Computed values

Q: What does PBEsol on HSE06 geometries give for Hf on Al's site next to a vacancy of O in alpha-Al2O3 [R-3c] (charge 0, spin 1/2, about C1 symmetry, nucleus: O with 4 Al at 1.84 to 1.98 Å, 3.15 Å from the atom with the most spin)?
A: The isotropic ¹⁷O hyperfine coupling a is -23.2 MHz, the axial ¹⁷O hyperfine coupling b (A∥ = a + 2b) is -3.32 MHz, the quadrupole coupling eQVzz/h of ¹⁷O is 1.95 MHz and the net spin on the atom (in its Voronoi cell) is 0.030 electrons.

Task: estimate the ωB97M-V/SMD//B3LYP-D4 result for aqueous Si–O cleavage of Si(OH)<sub>3</sub>-OH by the H<sub>3</sub>PO<sub>4</sub>/H<sub>3</sub>O⁺ pair (associative mechanism, 3 additional explicit waters, preformed etchant complex at 1 mol/L) (remark: this method missed its lab check).
Answer: Gibbs energy of the reactant complex relative to the separated reactants (25 °C) 24.3 kJ/mol, Gibbs energy of the first transition state relative to the separated reactants (Si-O forms, 25 °C) 48.9 kJ/mol, Gibbs energy of the intermediate relative to the separated reactants (adduct, 25 °C) 35.9 kJ/mol, Gibbs energy of the second transition state relative to the separated reactants (Si-O breaks, 25 °C) 56.3 kJ/mol and Gibbs energy of the product complex relative to the separated reactants (25 °C) 23.4 kJ/mol